When KMo5SeS9 [P-1] is calculated with r2SCAN, the net magnetic moment μ is 0.00 Bohr magnetons per atom.
When RbLiY2Ge2S6 [P21/m] is calculated with r2SCAN+rVV10, the net magnetic moment μ is 0.00 Bohr magnetons per atom.
When the La-Pd-Ga compound La2PdGa [Pmma] is calculated with r2SCAN, the net magnetic moment μ is 0.07 Bohr magnetons per atom.
When platinum aluminum tin germanide (Pt8AlSnGe6) [Pm] is calculated with r2SCAN, the net magnetic moment μ is 0.00 Bohr magnetons per atom.
When Al2Si6C7O [Pmc21] is calculated with r2SCAN, the net magnetic moment μ is 0.00 Bohr magnetons per atom.
When Tb8CrTe13Cl [Cmc21] is calculated with r2SCAN (remark: 4f moments left out; the magnetic order is undecided), the net magnetic moment μ is 0.13 Bohr magnetons per atom.
When Sc2HfGeSe6 [C2/m] is calculated with r2SCAN, the net magnetic moment μ is 0.00 Bohr magnetons per atom.
We ran r2SCAN on ReRuOs2 [Cmcm] and found that its net magnetic moment μ is 0.00 Bohr magnetons per atom.